Task: estimate the DFT-LDA result for a neutral Ta antisite on the Sn site in cubic SnTa3 [Pm-3n] (32-atom host supercell).
Answer: mean outward shift of the defect site's first shell of neighbours -0.032 Å and largest shift of a host atom 0.032 Å

Task: estimate the r²SCAN result for a neutral Sc monovacancy (site 3 of 3) in monoclinic AlSc3YN5 [Cm] (50-atom host supercell).
Answer: mean outward shift of the defect site's first shell of neighbours 0.155 Å and largest shift of a host atom 0.231 Å

Q: What does GGA-PBEsol give for a neutral vanadium monovacancy in tetragonal divanadium hydride (V2H) [I41/amd] (24-atom host supercell)?
A: The mean outward shift of the defect site's first shell of neighbours is -0.142 Å and the largest shift of a host atom is 0.252 Å.

Task: estimate the GGA-PBE result for a neutral Al monovacancy (next to 1 As, 1 P and 2 Sb) in monoclinic Al5PAs2Sb2 [Cm] (30-atom host supercell).
Answer: mean outward shift of the defect site's first shell of neighbours -0.251 Å and largest shift of a host atom 0.433 Å